DFT results

tetragonal SiS2, (110) surface, 7.8 Å thin film | PET-MAD-S 1.6 (machine-learned potential) | surface energy 0.66 J m-2